{"compound": "reaction Mo(CH2CHCH2)Cp(CO)2* → Mo(CH2CHCH)Cp(CO)2* + H* on Mo(110) precovered with 4.6 O per nm²", "system": "1.75 nm² cell", "method": "harmonic transition-state theory on rev-vdW-DF2", "remark": "this method missed its lab check on clean surfaces' barriers; any barrier to entering the layer is left out; may be too fast, as any rise to the separated fragments isn't counted", "log10 γ (reaction probability per gas-phase collision with the surface, no blocking by the layer, 300 °C)": 0.0}
{"compound": "the reaction CH4* → CH3* + H* on Si-terminated tetragonal MoSi2(112) precovered with 6.5 CH3 per nm²", "system": "1.24 nm² cell", "method": "harmonic transition-state theory on optB88-vdW//rev-vdW-DF2", "remark": "the same calculation in rev-vdW-DF2 missed its lab check on clean surfaces' barriers; the layer has a lower arrangement that the search missed; the surface itself rearranges; may include a further rebuilding of the surface", "log10 γ (reaction probability per gas-phase collision with the surface, no blocking by the layer, 300 °C)": -18.7}
{"compound": "decomposition of SiH3Cl* to SiH3* + Cl* on Ru/Si-terminated RuSi(110) in the CsCl structure type, preloaded with 12.3 F/nm²", "system": "0.97 nm² cell", "method": "harmonic transition-state theory on RPBE//rev-vdW-DF2", "remark": "the layer has a lower arrangement that the search missed; the barrier may be far too high, as the path may not begin at the reactant's lowest pose; the surface itself rearranges; counts from the reactant's rearranged layer; the top may be too high, as its layer is in a higher form than the reactant's; may include a further rebuilding of the surface; only an estimate, as no saddle converged", "log10 γ (reaction probability per gas-phase collision with the surface, no blocking by the layer, 300 °C)": -26.7}
{"compound": "reaction Ti(N(CH3)2)2Cl2* → Ti(N(CH3)2)Cl2* + N(CH3)2* on Al-terminated Al3Ti(110) precovered with 2.9 N(CH3)2 per nm²", "system": "1.4 nm² cell", "method": "harmonic transition-state theory on RPBE//rev-vdW-DF2", "remark": "the layer rearranges into a higher form than its reference, and a lower one may exist; may be too fast, as any rise to the separated fragments isn't counted", "log10 γ (reaction probability per gas-phase collision with the surface, no blocking by the layer, 300 °C)": -40.1}
{"compound": "Cl transfer to the surface (SiCl4* → SiCl3* + Cl*) on the Si-terminated TaSi2(10-12) slab with a preadsorbed I layer of 6.5 atoms nm⁻²", "system": "1.53 nm² cell", "method": "harmonic transition-state theory on rev-vdW-DF2", "remark": "this method missed its lab check on clean surfaces' barriers; the barrier may be too high, as the path starts above the reactants' lowest state; the surface itself rearranges; the layer rearranges into a higher form than its reference, and a lower one may exist; the search may have missed a lower arrangement of the layer; DFT didn't follow the whole path; may be too fast, as any rise to the separated fragments isn't counted", "log10 γ (reaction probability per gas-phase collision with the surface, no blocking by the layer, 300 °C)": -26.4}
{"compound": "AlH(CH3)2* → Al(CH3)2* + H* on Al-terminated RuAl(100) with 3.1 Cp nm⁻² preadsorbed", "system": "1.61 nm² cell", "method": "harmonic transition-state theory on optB88-vdW//rev-vdW-DF2", "remark": "the same calculation in rev-vdW-DF2 missed its lab check on clean surfaces' barriers; any barrier to entering the layer is left out", "log10 γ (reaction probability per gas-phase collision with the surface, no blocking by the layer, 300 °C)": -6.0}
{"compound": "CoSi2(111) surface reaction CoH(PF3)4* → Co(PF3)4* + H* (Si-terminated slab, 16.1 at./nm² of preadsorbed Si)", "system": "1.49 nm² cell", "method": "harmonic transition-state theory on RPBE//rev-vdW-DF2", "remark": "no saddle, and the path may rise further; may be too fast, as any rise to the separated fragments isn't counted", "reactive sticking coefficient at 300 °C (log10)": -11.5}
{"compound": "reaction Ru(Me-amd)2(CO)2* → Ru(Me-amd)2(CO)* + CO* on Ru(0001) precovered with 15.7 Zn per nm²", "system": "1.59 nm² cell, Me-amd: N,N'-dimethylacetamidinate", "method": "harmonic transition-state theory on RPBE//rev-vdW-DF2", "remark": "may be too fast, as any rise to the separated fragments isn't counted", "reactive sticking coefficient at 300 °C (log10)": -35.5}
{"compound": "the reaction Al(CH3)2Cl* → Al(CH3)Cl* + CH3* on Al-terminated Al3Ta(110) precovered with 8.6 CH3O per nm²", "system": "1.4 nm² cell", "method": "harmonic transition-state theory on RPBE//rev-vdW-DF2", "remark": "the layer has a lower arrangement that the search missed; the surface itself rearranges; the layer rearranges into a higher form than its reference, and a lower one may exist; may be too fast, as any rise to the separated fragments isn't counted", "log10 γ (reaction probability per gas-phase collision with the surface, no blocking by the layer, 300 °C)": -31.4}
{"compound": "Ir(CH2CHCH2)(CO)3* → Ir(CO)3* + CH2CHCH2* on Ir(111) with 3.1 CH2CHCH2/nm² preadsorbed", "system": "1.61 nm² cell", "method": "harmonic transition-state theory on RPBE//rev-vdW-DF2", "remark": "the barrier may be far too high, as the path may not begin at the reactant's lowest pose; may be too fast, as any rise to the separated fragments isn't counted", "log10 γ (reaction probability per gas-phase collision with the surface, no blocking by the layer, 300 °C)": -16.5}
{"compound": "SiH3CH3(a) → SiH2CH3(a) + H(a) on Si-terminated t-WSi2(112) predosed to a coverage of 8.0 Cl atoms/nm²", "system": "1.24 nm² cell", "method": "harmonic transition-state theory on optB88-vdW//rev-vdW-DF2", "remark": "the same calculation in rev-vdW-DF2 missed its lab check on clean surfaces' barriers; the layer has a lower arrangement that the search missed; the surface itself rearranges; counts from the reactant's rearranged layer; the top may be too high, as its layer is in a higher form than the reactant's; may include a further rebuilding of the surface", "log10 γ (reaction probability per gas-phase collision with the surface, no blocking by the layer, 300 °C)": -17.0}
{"compound": "reaction Ni(iPr-amd)2* → Ni(iPr-amd)* + iPr-amd* on Al/Ni-terminated NiAl(110) precovered with 12.2 Al per nm²", "system": "1.64 nm² cell, iPr-amd: N,N'-diisopropylacetamidinate", "method": "harmonic transition-state theory on rev-vdW-DF2", "remark": "this method missed its lab check on clean surfaces' barriers; the saddle has no imaginary mode on a rigid slab; the surface itself rearranges; may be too fast, as any rise to the separated fragments isn't counted", "reactive sticking coefficient at 300 °C (log10)": 0.0}
{"compound": "Si3H8* → SiH3SiHSiH3* + H* step on Si-terminated NiSi2(111) at a CO precoverage of 7.8 nm⁻²", "system": "1.15 nm² cell", "method": "harmonic transition-state theory on optB88-vdW//rev-vdW-DF2", "remark": "the same calculation in rev-vdW-DF2 missed its lab check on clean surfaces' barriers; the layer has a lower arrangement that the search missed; counts from the reactant's rearranged layer; the top may be too high, as its layer is in a higher form than the reactant's; the layer is metastable", "log10 γ (reaction probability per gas-phase collision with the surface, no blocking by the layer, 300 °C)": -3.1}
{"compound": "surface reaction SiF3N(CH3)2(a) → N(CH3)2(a) + SiF3(a) over Si-terminated PtSi(011) (axes b < a < c)", "method": "harmonic transition-state theory on r2SCAN+rVV10//rev-vdW-DF2", "remark": "the same calculation in rev-vdW-DF2 missed its lab check on barriers", "reactive sticking coefficient at 300 °C (log10)": -0.2}
{"compound": "reaction Cu(hfac)(cod)* → Cu(CF3C(O)CC(CF3)O)(cod)* + H* on Al-terminated θ-CuAl2(001) precovered with 13.7 H per nm²", "system": "1.83 nm² cell, cod: 1,5-cyclooctadiene, hfac: hexafluoroacetylacetonate", "method": "harmonic transition-state theory on r2SCAN+rVV10//rev-vdW-DF2", "remark": "the same calculation in rev-vdW-DF2 missed its lab check on clean surfaces' barriers; the surface itself rearranges; the layer rearranges into a higher form than its reference, and a lower one may exist; may include a further rebuilding of the surface; may be too fast, as any rise to the separated fragments isn't counted", "log10 γ (reaction probability per gas-phase collision with the surface, no blocking by the layer, 300 °C)": -6.4}
{"compound": "dissociation of adsorbed (CH3)2NNH2 to adsorbed N(CH3)2 and NH2 on the Rh(111) surface with CH2CHCH2 preadsorbed at a coverage of 3.0 nm⁻²", "system": "1.01 nm² cell", "method": "harmonic transition-state theory on r2SCAN+rVV10//rev-vdW-DF2", "remark": "the same calculation in rev-vdW-DF2 missed its lab check on clean surfaces' barriers; any barrier to entering the layer is left out; the slab's lower magnetic state isn't used; may be too fast, as any rise to the separated fragments isn't counted", "log10 γ (reaction probability per gas-phase collision with the surface, no blocking by the layer, 300 °C)": 0.0}
{"compound": "reaction Ni(dmap)2* → Ni(CH3N(CH3)CHCH(CH3)O)(dmap)* + H* on Ni/Si-terminated NiSi(111) precovered with 3.9 CH3 per nm²", "system": "1.54 nm² cell, dmap: 1-dimethylamino-2-propoxide", "method": "harmonic transition-state theory on rev-vdW-DF2", "remark": "this method missed its lab check on clean surfaces' barriers; the layer rearranges into a higher form than its reference, and a lower one may exist; may be too fast, as any rise to the separated fragments isn't counted", "log10 γ (reaction probability per gas-phase collision with the surface, no blocking by the layer, 300 °C)": 0.0}
{"compound": "dissociation of adsorbed Al(Me-amd)(CH3)2 into adsorbed Al(CH3)2 and adsorbed Me-amd on the Al/Sc-terminated (111) surface of Al3Sc", "system": "Me-amd: N,N'-dimethylacetamidinate", "method": "harmonic transition-state theory on r2SCAN+rVV10//rev-vdW-DF2", "remark": "the same calculation in rev-vdW-DF2 missed its lab check on barriers", "reactive sticking coefficient at 300 °C (log10)": -0.3}
{"compound": "the reaction SiHCl3* → SiCl3* + H* on Si-terminated C54-TiSi2(111) precovered with 8.8 CH3 per nm²", "system": "1.36 nm² cell", "method": "harmonic transition-state theory on RPBE//rev-vdW-DF2", "remark": "the barrier may be too high, as the path starts above the reactants' lowest state; the surface itself rearranges; the layer rearranges into a higher form than its reference, and a lower one may exist; may include a further rebuilding of the surface; a lower path, on which other bonds change too, may exist; the barrier may be too low, as DFT didn't follow the whole path; may be too fast, as any rise to the separated fragments isn't counted", "log10 γ (reaction probability per gas-phase collision with the surface, no blocking by the layer, 300 °C)": -22.3}
{"compound": "NbSi2(10-12) surface reaction SiI2* → SiI* + I* (Si-terminated slab, 15.6 at./nm² of preadsorbed Si)", "system": "1.53 nm² cell", "method": "harmonic transition-state theory on RPBE//rev-vdW-DF2", "remark": "the layer has a lower arrangement that the search missed; the surface itself rearranges; the layer is metastable", "reactive sticking coefficient at 300 °C (log10)": 0.0}
{"compound": "reaction NiCp(NO)* → Ni(Cp)* + NO* on Ni-terminated δ-Ni2Si(100) (axes b < a < c) precovered with 2.9 N(CH3)2 per nm²", "system": "1.05 nm² cell", "method": "harmonic transition-state theory on r2SCAN+rVV10//rev-vdW-DF2", "remark": "the same calculation in rev-vdW-DF2 missed its lab check on clean surfaces' barriers; the barrier may be too high, as the path starts above the reactants' lowest state; the layer rearranges into a higher form than its reference, and a lower one may exist; may be too fast, as any rise to the separated fragments isn't counted", "log10 γ (reaction probability per gas-phase collision with the surface, no blocking by the layer, 300 °C)": 0.0}
{"compound": "elementary step Al(CH3)3* → Al(CH3)2* + CH3* on IrAl(110) (Al/Ir termination) precovered with 2.9 PF3 per nm²", "system": "1.02 nm² cell", "method": "harmonic transition-state theory on optB88-vdW//rev-vdW-DF2", "remark": "the same calculation in rev-vdW-DF2 missed its lab check on clean surfaces' barriers; no saddle, as the path falls straight to the products", "log10 γ (reaction probability per gas-phase collision with the surface, no blocking by the layer, 300 °C)": 0.0}
{"compound": "elementary step AlI3* → AlI2* + I* on RhAl(110) (Al/Rh termination, F precoverage 11.9 nm⁻²)", "system": "1.01 nm² cell", "method": "harmonic transition-state theory on r2SCAN+rVV10//rev-vdW-DF2", "remark": "the same calculation in rev-vdW-DF2 missed its lab check on clean surfaces' barriers; the layer has a lower arrangement that the search missed; the saddle has no imaginary mode on a rigid slab; the surface itself rearranges; counts from the reactant's rearranged layer; may include a further rebuilding of the surface; any barrier to entering the layer is left out; may be too fast, as any rise to the separated fragments isn't counted", "log10 γ (reaction probability per gas-phase collision with the surface, no blocking by the layer, 300 °C)": 0.0}